Relaxed structures from a DFT study of Cl substituting for Si at the coincidence interface of B20 CoSi(001) with O-terminated α-quartz SiO2(0001)

They can include metastable forms and reference structures, such as a clean host or a free molecule. Learned potentials proposed many of the starting structures, and made any amorphous part.

A slab (ClCo81O84Si115, net moment 20.6 μB), relaxed in r2SCAN with the first 53 atoms held:
281
Lattice="8.7644 0 0 -4.3822 17.5288 0 0 0 35.24" pbc="T T F"
Si 1.779 1.91 15.223
Si 1.935 6.838 15.227
Si 5.923 9.866 15.174
Si 1.665 12.05 15.224
Si -2.712 14.77 15.237
Si 5.79 0.029 15.268
Si 5.902 5.007 15.296
O 5.599 11.293 15.894
O 2.257 5.487 15.989
O 2.32 0.68 16.086
O -2.026 13.551 16.119
O 5.605 1.396 16.151
O 0.958 2.953 16.174
O -3.425 15.816 16.23
O 1.158 16.252 16.186
O 5.63 6.295 16.271
O 6.083 8.739 16.335
O 1.351 13.187 16.349
O 1.503 8 16.36
O 1.635 10.843 16.373
O 6.093 3.86 16.478
Si -2.283 12.115 17.011
Si 5.41 2.585 17.376
Si 5.689 7.503 17.513
Co 2.191 9.478 17.699
Si 1.246 11.928 17.727
Si 1.324 3.064 17.773
Si 1.353 16.142 17.834
Si -3.097 16.15 17.826
Co 2.169 0.791 17.932
Co 6.529 5.221 17.875
Co 2.159 5.287 17.875
Si 1.224 7.343 17.906
Co -2.199 9.685 18.043
Co 2.145 14.01 18.05
Co 6.538 0.801 18.093
Co -2.212 14.024 18.121
Si -0.047 0.686 18.599
Si -0.047 5.081 18.567
Si -0.059 9.455 18.641
Si 4.325 13.792 18.649
Co 3.506 2.916 18.703
Si 4.292 5.077 18.677
Si 4.324 9.534 18.676
Co -0.844 11.763 18.687
Si 4.316 0.619 18.761
Co 7.871 2.94 18.836
Co -0.959 7.318 18.767
Co 3.523 7.393 18.766
Si -0.055 13.936 18.759
Co 3.342 11.687 18.855
Co -0.933 16.084 18.909
Co 3.48 16.097 18.883
O 3.846 3.491 6.538
O -0.761 5.771 6.503
O 3.688 8.126 6.61
O -0.445 11.115 6.556
O -0.416 16.076 6.574
O 7.138 1.266 6.731
O 3.521 12.849 6.784
O 1.087 4.449 7.748
O 6.392 2.26 7.753
O 1.146 9.532 7.788
O 1.083 14.439 7.926
O 2.404 15.053 7.934
O 2.386 5.027 8.037
Si -0.185 5.532 7.992
Si 3.53 3.784 8.1
Si 3.529 8.798 8.07
O 2.453 10.095 8.081
Si -0.075 10.658 8.058
Si 3.466 13.757 8.114
Si -0.1 15.622 8.086
Si 7.647 1.361 8.268
O 4.851 14.473 8.535
O 0.296 2 8.616
O 4.864 9.467 8.676
O 0.428 6.811 8.758
O -1.316 9.949 8.802
O -1.335 14.915 8.844
O 2.891 2.531 8.911
O 4.755 4.417 8.937
O 7.413 4.906 8.921
O 0.465 11.815 9.043
O 0.448 16.805 9.044
O 3.001 7.64 9.072
O 7.361 0.177 9.312
O 2.982 12.823 9.345
Si 6.141 9.565 9.648
Si -2.714 14.599 9.603
Si 1.506 2.201 9.671
Si 6.114 4.526 9.795
Si 1.613 7.2 9.771
Si 1.656 12.227 10.037
Si 1.663 17.11 10.048
O 6.433 8.153 10.386
O -2.514 13.225 10.435
O 1.64 0.845 10.515
O 6.43 3.107 10.526
O 1.101 8.46 10.645
O 1.171 3.414 10.685
O -3.09 15.759 10.662
O 1.9 5.978 10.787
O 5.812 10.656 10.802
O 2.121 15.773 10.827
O 5.87 5.641 10.949
O 2.117 10.937 10.896
O 5.528 0.691 11.111
O 1.068 13.341 11.063
Si -2.837 12.09 11.518
Si -2.984 17.125 11.494
Si 1.473 4.677 11.626
Si 6.086 7.115 11.56
Si 1.506 9.65 11.633
Si 5.979 2.114 11.723
Si 1.544 14.667 11.845
O 4.734 7.597 12.312
O 4.552 12.43 12.31
O 0.13 10.049 12.373
O 4.409 17.279 12.364
O 4.733 2.748 12.515
O 0.103 4.94 12.451
O -1.692 17.083 12.463
O 2.693 4.415 12.648
O -1.657 12.008 12.642
O 0.273 15.274 12.619
O 7.238 1.893 12.72
O -1.483 7.053 12.668
O 2.62 9.185 12.7
O 2.719 14.289 12.894
Si 8.181 0.794 13.448
Si 3.84 8.402 13.371
Si -0.637 11.012 13.387
Si -0.65 16.326 13.415
Si 3.78 3.596 13.49
Si -0.538 6.009 13.468
Si 3.832 13.282 13.467
O 0.698 1.521 14.087
O 0.284 17.456 14.11
O 0.655 6.791 14.222
O 4.75 9.492 14.162
O 0.442 11.907 14.204
O 4.721 4.651 14.303
O 4.941 14.137 14.267
O -1.427 10.051 14.434
O 3.053 2.633 14.54
O 3.242 7.379 14.456
O 3.068 12.245 14.478
O -1.494 15.452 14.475
O 7.267 0.054 14.585
O 7.304 5.21 14.551
Co 1.256 2.046 20.016
Si 6.479 4.247 20.02
Si 2.149 4.277 20.025
Co 5.618 6.388 20.045
Si 2.13 8.643 20.031
Co 1.225 10.748 19.994
Co 5.628 2.056 20.09
Co 1.255 6.399 20.062
Si 6.481 8.622 20.072
Co 5.62 10.799 20.114
Si -2.289 12.984 20.09
Si 2.101 13.033 20.111
Co -3.165 15.181 20.118
Si -2.278 17.421 20.115
Si 2.135 17.417 20.122
Co 1.242 15.191 20.159
Si -0.915 10.819 20.847
Si 3.478 2.077 20.884
Si 7.883 2.076 20.906
Si -0.893 6.436 20.868
Si 3.488 6.444 20.886
Si 3.482 10.815 20.905
Si 3.488 15.205 20.939
Co 0.021 4.188 20.983
Co 4.377 4.192 20.972
Co 0.003 8.582 20.969
Co 4.387 8.574 20.984
Co -0.006 12.938 20.993
Co 4.354 12.948 21.021
Si -0.909 15.204 20.964
Co 0.015 17.36 21.031
Co 4.38 17.356 21.027
Co 2.176 5.117 22.232
Co 6.571 5.11 22.205
Co -2.218 9.515 22.238
Co 2.175 9.522 22.222
Co 2.171 0.764 22.255
Co 6.581 0.768 22.261
Si 1.316 2.886 22.31
Si 5.682 2.891 22.32
Si 1.299 7.244 22.279
Si 5.684 7.238 22.295
Si 1.288 11.635 22.289
Si 5.685 11.642 22.316
Co -2.221 13.867 22.251
Co 2.196 13.873 22.272
Si -3.074 16.025 22.33
Si 1.296 16.028 22.344
Si -0.076 5.071 23.119
Si 4.306 5.068 23.127
Co -0.948 7.309 23.146
Si 4.311 9.441 23.122
Si -0.098 9.456 23.097
Si -0.087 13.836 23.111
Si 4.322 13.84 23.143
Si -0.062 0.705 23.151
Si 4.294 0.703 23.151
Co 3.443 2.922 23.184
Co 7.797 2.953 23.209
Co 3.437 7.308 23.15
Co -0.959 11.676 23.193
Co 3.418 11.703 23.188
Co -0.941 16.072 23.186
Co 3.42 16.087 23.188
Co 1.233 6.378 24.431
Co 5.629 6.383 24.43
Co 1.244 10.753 24.392
Co 5.612 10.753 24.447
Co 1.245 15.126 24.443
Co 1.24 2.01 24.462
Co 5.649 1.986 24.462
Si 2.132 4.243 24.515
Si 2.142 8.627 24.454
Si 6.507 8.618 24.532
Si -2.261 13.005 24.528
Co -3.154 15.152 24.456
Si -2.257 17.387 24.516
Si 6.495 4.227 24.617
Si 2.125 12.979 24.587
Si 2.133 17.376 24.553
Si -0.888 6.469 25.323
Si 3.517 6.45 25.33
Co -0.015 8.618 25.295
Co -0.039 12.992 25.284
Si -0.912 15.204 25.319
Co -0.001 17.334 25.346
Co 4.383 17.349 25.345
Si 3.552 2.083 25.387
Si 7.857 2.068 25.415
Co -0.002 4.208 25.39
Co 4.354 4.25 25.356
Co 4.376 8.581 25.364
Si -0.816 10.857 25.431
Si 3.497 10.86 25.369
Co 4.39 12.961 25.352
Si 3.498 15.2 25.351
Co 2.164 9.534 26.55
Co 2.148 0.738 26.602
Co 2.16 5.169 26.615
Co 6.574 5.253 26.644
Si 1.297 7.367 26.622
Co -2.196 9.555 26.631
Co -2.248 13.873 26.631
Co 2.155 13.924 26.643
Co 6.534 0.683 26.655
Si 1.274 2.866 26.832
Co 1.084 11.685 26.907
Si 5.706 11.676 26.891
Si -3.119 16.032 26.897
Co 5.637 2.884 27.013
Si 5.646 7.329 26.98
Si 1.258 16.042 26.953
Si -0.057 13.903 27.406
Co -0.94 16.079 27.436
Si -0.055 0.7 27.51
Si 4.272 0.725 27.514
Co 3.36 2.978 27.495
Co 7.94 2.958 27.533
Si 4.313 5.15 27.501
Co 3.387 7.343 27.486
Co -0.84 7.381 27.51
Si -0.047 9.53 27.537
Si 4.316 9.506 27.532
Co 3.469 11.696 27.494
Si 4.316 13.88 27.523
Co 3.471 16.085 27.478
Si -0.056 5.117 27.577
Si 2.03 10.43 28.74
Si 1.544 6.433 28.763
Cl 6.591 2.952 29.252

A slab (Co81O84Si116, net moment 19.3 μB), relaxed in r2SCAN with the first 53 atoms held:
281
Lattice="8.7644 0 0 -4.3822 17.5288 0 0 0 35.24" pbc="T T F"
Si 1.779 1.91 15.223
Si 1.935 6.838 15.227
Si 5.923 9.866 15.174
Si 1.665 12.05 15.224
Si -2.712 14.77 15.237
Si 5.79 0.029 15.268
Si 5.902 5.007 15.296
O 5.599 11.293 15.894
O 2.257 5.487 15.989
O 2.32 0.68 16.086
O -2.026 13.551 16.119
O 5.605 1.396 16.151
O 0.958 2.953 16.174
O -3.425 15.816 16.23
O 1.158 16.252 16.186
O 5.63 6.295 16.271
O 6.083 8.739 16.335
O 1.351 13.187 16.349
O 1.503 8 16.36
O 1.635 10.843 16.373
O 6.093 3.86 16.478
Si -2.283 12.115 17.011
Si 5.41 2.585 17.376
Si 5.689 7.503 17.513
Co 2.191 9.478 17.699
Si 1.246 11.928 17.727
Si 1.324 3.064 17.773
Si 1.353 16.142 17.834
Si -3.097 16.15 17.826
Co 2.169 0.791 17.932
Co 6.529 5.221 17.875
Co 2.159 5.287 17.875
Si 1.224 7.343 17.906
Co -2.199 9.685 18.043
Co 2.145 14.01 18.05
Co 6.538 0.801 18.093
Co -2.212 14.024 18.121
Si -0.047 0.686 18.599
Si -0.047 5.081 18.567
Si -0.059 9.455 18.641
Si 4.325 13.792 18.649
Co 3.506 2.916 18.703
Si 4.292 5.077 18.677
Si 4.324 9.534 18.676
Co -0.844 11.763 18.687
Si 4.316 0.619 18.761
Co 7.871 2.94 18.836
Co -0.959 7.318 18.767
Co 3.523 7.393 18.766
Si -0.055 13.936 18.759
Co 3.342 11.687 18.855
Co -0.933 16.084 18.909
Co 3.48 16.097 18.883
O 3.843 3.487 6.537
O -0.759 5.769 6.504
O 3.689 8.127 6.611
O -0.452 11.112 6.556
O -0.422 16.077 6.575
O 7.138 1.266 6.731
O 3.513 12.854 6.781
O 6.396 2.264 7.751
O 1.087 4.448 7.753
O 1.148 9.533 7.788
O 1.083 14.442 7.925
O 2.404 15.056 7.935
O 2.388 5.027 8.035
Si -0.183 5.532 7.993
Si 3.531 3.783 8.1
Si 3.531 8.798 8.072
O 2.455 10.096 8.081
Si -0.075 10.658 8.057
Si 3.465 13.758 8.114
Si -0.102 15.623 8.086
Si 7.648 1.363 8.268
O 4.851 14.472 8.534
O 0.299 1.998 8.615
O 4.865 9.468 8.677
O 0.43 6.813 8.756
O -1.313 9.949 8.805
O -1.336 14.915 8.845
O 2.893 2.533 8.915
O 4.76 4.418 8.931
O 7.416 4.907 8.925
O 0.467 11.816 9.039
O 0.446 16.806 9.044
O 3.003 7.64 9.073
O 7.36 0.18 9.312
O 2.983 12.824 9.345
Si 6.143 9.564 9.649
Si -2.715 14.598 9.604
Si 1.507 2.2 9.672
Si 6.116 4.526 9.795
Si 1.614 7.199 9.771
Si 1.657 12.227 10.036
Si 1.662 17.111 10.048
O 6.434 8.152 10.386
O -2.515 13.223 10.434
O 1.641 0.843 10.514
O 6.428 3.107 10.525
O 1.102 8.458 10.647
O 1.169 3.411 10.688
O -3.09 15.756 10.664
O 1.9 5.975 10.785
O 5.814 10.655 10.804
O 2.119 15.774 10.826
O 5.868 5.641 10.948
O 2.116 10.936 10.895
O 5.528 0.69 11.113
O 1.068 13.341 11.062
Si -2.837 12.09 11.519
Si -2.983 17.124 11.494
Si 1.472 4.676 11.626
Si 6.085 7.114 11.56
Si 1.506 9.65 11.633
Si 5.979 2.114 11.723
Si 1.544 14.667 11.844
O 4.733 7.598 12.311
O 4.553 12.429 12.31
O 0.129 10.049 12.372
O 4.409 17.28 12.365
O 4.733 2.748 12.516
O 0.103 4.941 12.451
O -1.692 17.082 12.463
O 2.692 4.415 12.648
O -1.656 12.009 12.642
O 0.273 15.272 12.62
O 7.238 1.894 12.72
O -1.485 7.052 12.669
O 2.62 9.188 12.701
O 2.72 14.289 12.892
Si 8.181 0.795 13.448
Si 3.839 8.402 13.371
Si -0.637 11.012 13.387
Si -0.649 16.326 13.415
Si 3.78 3.596 13.491
Si -0.538 6.01 13.468
Si 3.832 13.282 13.467
O 0.698 1.522 14.086
O 0.285 17.456 14.109
O 0.655 6.791 14.222
O 4.75 9.492 14.162
O 0.442 11.906 14.204
O 4.721 4.652 14.303
O 4.941 14.137 14.267
O -1.427 10.051 14.434
O 3.053 2.633 14.541
O 3.241 7.379 14.456
O 3.068 12.245 14.478
O -1.494 15.452 14.475
O 7.267 0.054 14.585
O 7.304 5.21 14.551
Co 1.257 2.046 20.02
Si 2.147 4.279 20.028
Si 6.479 4.251 20.018
Co 5.615 6.39 20.046
Si 2.129 8.644 20.031
Co 1.219 10.758 19.989
Co 5.625 2.06 20.079
Co 1.249 6.401 20.062
Si 6.476 8.619 20.071
Co 5.614 10.795 20.113
Si -2.293 12.976 20.082
Si 2.108 13.037 20.116
Co -3.164 15.171 20.127
Si -2.275 17.422 20.11
Si 2.14 17.42 20.122
Co 1.241 15.186 20.161
Si -0.924 10.814 20.842
Si 3.48 2.084 20.887
Si 7.886 2.076 20.906
Si -0.898 6.436 20.871
Si 3.485 6.447 20.889
Si 3.482 10.822 20.912
Si 3.49 15.212 20.949
Co 0.021 4.19 20.987
Co 4.374 4.202 20.964
Co -0.003 8.581 20.964
Co 4.386 8.576 20.987
Co -0.015 12.929 21.005
Co 4.37 12.959 21.017
Si -0.907 15.212 20.963
Co 0.02 17.351 21.031
Co 4.391 17.362 21.014
Co 2.163 0.769 22.243
Co 6.592 0.764 22.25
Co 2.169 5.125 22.234
Co 6.564 5.112 22.201
Co -2.217 9.517 22.236
Co 2.167 9.518 22.213
Co -2.206 13.862 22.241
Si 1.31 2.892 22.331
Si 5.683 2.896 22.289
Si 1.293 7.247 22.282
Si 5.678 7.237 22.303
Si 1.301 11.643 22.29
Si 5.672 11.636 22.319
Co 2.183 13.874 22.266
Si -3.079 16.033 22.334
Si 1.31 16.027 22.357
Si 4.273 0.703 23.132
Si -0.084 5.077 23.126
Si 4.301 5.074 23.131
Co 3.432 7.317 23.148
Si -0.099 9.453 23.095
Si 4.306 9.456 23.123
Si 4.31 13.844 23.149
Si -0.069 13.854 23.126
Si -0.054 0.709 23.16
Co 3.438 2.935 23.18
Co 7.795 2.963 23.205
Co -0.956 7.307 23.152
Co -0.966 11.7 23.183
Co 3.414 11.703 23.173
Co -0.951 16.083 23.181
Co 3.452 16.085 23.191
Co 5.654 1.946 24.355
Co 1.227 6.386 24.435
Si 2.132 8.638 24.445
Co 1.23 10.762 24.388
Co 1.234 2.03 24.494
Si 2.12 4.246 24.537
Co 5.63 6.386 24.451
Si 6.504 8.618 24.536
Co 5.635 10.75 24.451
Si -2.257 13.007 24.548
Co 1.247 15.145 24.476
Co -3.136 15.154 24.455
Si -2.244 17.416 24.539
Si 2.149 17.357 24.543
Si 6.475 4.199 24.641
Si 2.13 12.992 24.583
Si -0.892 6.453 25.341
Si 3.491 6.471 25.326
Co -0.025 8.617 25.297
Co -0.038 12.988 25.288
Si -0.902 15.215 25.319
Si 3.561 2.115 25.396
Si 7.857 2.064 25.406
Co -0.01 4.221 25.412
Co 4.312 4.304 25.363
Co 4.365 8.597 25.363
Si -0.816 10.862 25.437
Si 3.503 10.877 25.357
Co 4.39 12.986 25.363
Si 3.515 15.214 25.361
Co -0.001 17.361 25.35
Co 4.403 17.353 25.366
Co 2.158 9.549 26.537
Co 2.18 0.783 26.639
Co 5.631 2.694 26.63
Co 2.15 5.179 26.65
Si 1.294 7.374 26.611
Co -2.199 9.558 26.637
Co -2.227 13.888 26.643
Co 2.182 13.924 26.647
Co 6.579 0.622 26.664
Co 6.54 5.212 26.68
Si 1.274 2.907 26.941
Si 5.642 7.343 26.945
Co 1.083 11.689 26.931
Si 5.712 11.69 26.881
Si 1.289 16.031 26.924
Si -3.089 16.056 26.899
Si -0.031 13.916 27.404
Co -0.906 16.104 27.44
Si -0.055 0.746 27.547
Si 4.326 0.754 27.503
Co 7.847 2.97 27.533
Co -0.843 7.375 27.524
Co 3.378 7.38 27.5
Si -0.047 9.528 27.53
Si 4.319 9.53 27.526
Co 3.468 11.715 27.481
Si 4.338 13.891 27.531
Co 3.507 16.085 27.501
Co 3.462 3.029 27.626
Si -0.088 5.07 27.639
Si 4.299 5.237 27.551
Si 5.905 3.794 28.582
Si 2.092 10.389 28.739
Si 1.432 6.492 28.768
